- gas-phase dissociative electron attachment e⁻ + AlMe(SH) → AlMe + SH⁻: B2GP-PLYP-D3(BJ)//ωB97X-D3(BJ) (remark: not checked against measurements) reaction threshold energy from thermochemistry at 0 K 0.40 eV
- gas-phase dissociative electron attachment e⁻ + C3H8 → nPr⁻ + H, parent molecule: propane: r²SCAN-D4//ωB97X-D3(BJ) (remark: not checked against measurements) reaction threshold energy from thermochemistry at 0 K 4.27 eV
- gas-phase electron-impact dissociative ionization e + SeOBr → SeO⁺ + Br + 2e: r²SCAN-D4//ωB97X-D3(BJ) (remark: not checked against measurements) reaction threshold energy from thermochemistry at 0 K 12.14 eV
- H⁻ formation from gas-phase YH by electron attachment with loss of atomic Y: r²SCAN-D4//ωB97X-D3(BJ) (remark: not checked against measurements; an atom's spin-orbit lowering may be too small) reaction threshold energy from thermochemistry at 0 K 1.82 eV
- PH2⁻ formation through loss of neutral OH in DEA to gaseous PH2(OH): B2GP-PLYP-D3(BJ)//ωB97X-D3(BJ) (remark: not checked against measurements) reaction threshold energy from thermochemistry at 0 K 2.60 eV
- the gas-phase dissociative electron attachment e⁻ + Se(OH)(OEt) → Se(OEt) + OH⁻: ωB97M-V//ωB97X-D3(BJ) (remark: not checked against measurements) reaction threshold energy from thermochemistry at 0 K 1.14 eV
- gas-phase dissociative ionization e⁻ + Ir(MeCp)(chd) → Ir(MeCp) + chd⁺ + 2 e⁻, chd: 1,3-cyclohexadiene: PBE0-D3(BJ)//ωB97X-D3(BJ) (remark: not checked against measurements) reaction threshold energy from thermochemistry at 0 K 12.75 eV
- the gas-phase dissociative ionization e⁻ + AlMe(NH2) → Al(NH2)⁺ + CH3 + 2 e⁻: PBE0-D3(BJ)//ωB97X-D3(BJ) (remark: not checked against measurements) reaction threshold energy from thermochemistry at 0 K 10.10 eV